Computed values

With r²SCAN+U, we obtain for Bi2MnPdO6 (R3) a ∂Eg/∂p of -18.1 meV/GPa, a calculated bandgap volume deformation potential αV of 1.89 eV, a calculated logarithmic volume derivative of the minimum direct bandgap of 1.67 eV, a relative change in magnetic moment per unit volumetric strain, (dM/M)/(dV/V) of 0.31 and a bulk modulus of 104 GPa. As measured, Lu2O3 (Ia-3) has a bulk modulus of 139 GPa (293 K). With DFT (r2SCAN), we obtain for Lu2O3 (R-3c) a ∂Eg/∂p of 0.5 meV/GPa, a calculated bandgap volume deformation potential αV of -0.09 eV, a calculated logarithmic volume derivative of the minimum direct bandgap of -0.09 eV and a bulk modulus of 162 GPa. With DFT (r2SCAN), we obtain for AgCu2TeO6 (C2/c) a ∂Eg/∂p of 22.1 meV/GPa, a calculated bandgap volume deformation potential αV of -1.64 eV, a calculated logarithmic volume derivative of the minimum direct bandgap of -0.62 eV, a relative change in magnetic moment per unit volumetric strain, (dM/M)/(dV/V) of 0.43 and a bulk modulus of 74.4 GPa. With DFT (r2SCAN), we obtain for Li2SiO3 (Cmc2_1) a ∂Eg/∂p of 63.4 meV/GPa, a calculated bandgap volume deformation potential αV of -5.22 eV, a calculated logarithmic volume derivative of the minimum direct bandgap of -5.42 eV and a bulk modulus of 82.4 GPa. Calculations on Gadox (Gd2O2S) with DFT (r2SCAN) yield a ∂Eg/∂p of 24.1 meV/GPa, a calculated bandgap volume deformation potential αV of -2.91 eV, a calculated logarithmic volume derivative of the minimum direct bandgap of -3.15 eV, a relative change in magnetic moment per unit volumetric strain, (dM/M)/(dV/V) of 0.02 and a bulk modulus of 121 GPa. Calculations on SrRhF6 (Fm-3m) with DFT (r2SCAN) yield a ∂Eg/∂p of -7.9 meV/GPa, a calculated bandgap volume deformation potential αV of 0.41 eV, a calculated logarithmic volume derivative of the minimum direct bandgap of 0.41 eV, a relative change in magnetic moment per unit volumetric strain, (dM/M)/(dV/V) of 0.06 and a bulk modulus of 51.6 GPa. With r²SCAN+U, we obtain for MoP2O7 (P21/c) a ∂Eg/∂p of 5.3 meV/GPa, a calculated bandgap volume deformation potential αV of -0.42 eV, a relative change in magnetic moment per unit volumetric strain, (dM/M)/(dV/V) of 0.10 and a bulk modulus of 80.5 GPa. Experiment gives CaWO4 (I41/a) a pressure slope of the gap of -2.1 meV/GPa (scheelite, direct gap) and a bulk modulus of 78 GPa. Calculations on CaWO4 (I4_1/a) with DFT (r2SCAN) yield a ∂Eg/∂p of -7.9 meV/GPa, a calculated bandgap volume deformation potential αV of 0.66 eV, a calculated logarithmic volume derivative of the minimum direct bandgap of 0.66 eV and a bulk modulus of 84.3 GPa. With r²SCAN+U+rVV10, we obtain for InV(BF4)F2 (P1) a ∂Eg/∂p of 386 meV/GPa, a calculated bandgap volume deformation potential αV of -2.84 eV, a calculated logarithmic volume derivative of the minimum direct bandgap of -3.15 eV, a relative change in magnetic moment per unit volumetric strain, (dM/M)/(dV/V) of 0.01 and a bulk modulus of 7.4 GPa. With r²SCAN+rVV10, we obtain for KMgPO4·6H2O (Pmn2_1) a ∂Eg/∂p of 125 meV/GPa, a calculated bandgap volume deformation potential αV of -6.25 eV, a calculated logarithmic volume derivative of the minimum direct bandgap of -6.90 eV and a bulk modulus of 49.9 GPa. When PbI2 (P-3m1) is measured, the bulk modulus is 15.3 GPa. When PbI2 (phase not stated) is measured, the pressure slope of the gap is -165 meV/GPa (80 K, shift of n = 1 exciton peak). Calculations on 6R-PbI2 with r²SCAN+rVV10 yield a ∂Eg/∂p of -147 meV/GPa, a calculated bandgap volume deformation potential αV of 2.05 eV, a calculated logarithmic volume derivative of the minimum direct bandgap of 2.05 eV and a bulk modulus of 14.0 GPa. Calculations on Ag(BF4)2 (C2/m) with r²SCAN+rVV10 yield a ∂Eg/∂p of -24.4 meV/GPa, a calculated bandgap volume deformation potential αV of 0.62 eV, a calculated logarithmic volume derivative of the minimum direct bandgap of -0.04 eV, a relative change in magnetic moment per unit volumetric strain, (dM/M)/(dV/V) of 0.00 and a bulk modulus of 25.4 GPa.